Computed values

| crystal | space group | case | method | theoretical E_gap [eV] |
|---|---|---|---|---|
| CSiO4 | F-43m | - | PBE+U | 5.77 |
| In2GaP3 | Imm2 | -2.4% uniaxial strain along [001] | HSE06@PBE | 1.57 |
| Ge2InSbTe5 | R3m | - | revTPSS | 0.00 |
| Ta2Mo2O11 | R-3m | external pressure of 2 GPa | PBE+D3(BJ) | 2.71 |
| Ni2MnIn | Fm-3m | -2.4% equibiaxial strain in (001), other strain components zero | PBE | 0.00 |
| K2ClBr | C2/m | - | HSE06 | 5.84 |
| SnGeN2 | Ima2 | +1% biaxial strain in the (001) plane, other dimensions held | SCAN | 1.00 |
| CoNi3GeSi3 | Pm | [100], [010] shear strain component = +4.5% | PBE | 0.00 |